With LAK on r2SCAN geometries, we obtain for an O atom (bonded to 1 In, 1 Ga and 1 Zn; 3.59 Å from the defect) at an O vacancy (charge 0; the missing O was bonded to 3 In and 1 Zn; nearest metals Zn at 1.7 Å, In at 1.8 Å, In at 2.6 Å, In at 3.1 Å and In at 3.3 Å) in amorphous InGaZnO4 (cooled at 3 K/ps) (remark: such values missed their lab check; a learned potential made the glass) a ¹⁷O quadrupole coupling constant (C_Q) of 4.96 MHz.